{"compound": "HgLiRbF6", "space_group": "P312, No. 149", "system": "neutral native Hg interstitial (Hg_i), 27-atom cell, chemical potentials of the pure elements", "method": "GGA-PBEsol", "ΔE_f [eV]": -4.22}